Simulation summary

CdMgSi2P4 (I-4, No. 82) by HISS -> calculated energy gap 2.39 eV
Cr2NiPt5 (I4/mmm) by rev-vdW-DF2 -> net magnetic moment μ 0.62 μ_B/atom
AlGa2Hf (I4/mmm, No. 139) by HSE06 hybrid DFT -> lowest optical phonon frequency at Γ (imaginary shown as negative) 94.13 1/cm
InPt2Mg (I4/mmm, No. 139), -1.5% isotropic strain within the (001) plane by HSE06 hybrid DFT (remark: without LO-TO splitting) -> top zone-centre optical mode 297 1/cm
Sc2S (P6_3mc, No. 186) by MACE-MPA-0 (machine-learned potential) -> lowest optical phonon frequency at Γ (imaginary shown as negative) 61.98 1/cm
ZnVTi2 (P4/mmm, No. 123) by optB88-vdW (remark: doubtful: it includes the strain energy of another functional's geometry) -> formation energy from the elements -0.09 eV per atom
L10 CuPd by rMS-RPBEl (remark: doubtful) -> density of states within about 0.4 eV of the Fermi energy 1.116 states/eV per atom
K2Li2ZrTe4 (C222) by HLE17 -> orientationally averaged effective hole mass (harmonic average) 0.869 m_0
Sn2RhIrMg4 (P-6m2, No. 187) by rVV10 -> calculated energy gap 0.00 eV
AgPd2Zr (I4/mmm, No. 139) by r2SCAN-L -> average volume per atom 17.0 Å³/atom
HfAg3KSe4 (P-43m, No. 215) by PBEsol+SOC -> elastic tensor component C44 0.60 GPa, Poisson's ratio (Hill) 0.453
GaHf2N (P6_3/mmc, No. 194), +1.5% [1-100] uniaxial strain, lateral dimensions fixed by HISS -> calculated energy gap 0.00 eV